With PET-OMAD-S (machine-learned potential), we obtain for Sc$_{5}$AlN$_{6}$ (P31m) a bulk modulus B of 164 GPa.
With PBE, we obtain for Al2PAs (F-43m) (remark: doubtful: it includes the strain energy of another functional's geometry) a ΔE relative to the P$\bar{4}$m2 configuration of 1.775 meV per atom.